DFT results

* Si(nPr)Cl3 adsorbed on bare TiN(100), coverage 0.86 × 10¹⁴ cm⁻², molecular state: rev-vdW-DF2 (remark: at best metastable, as a reacted form is lower in r2SCAN+rVV10; a bond of the surface opens) shortest Cl_ads–Ti_surf bond distance 2.50 Å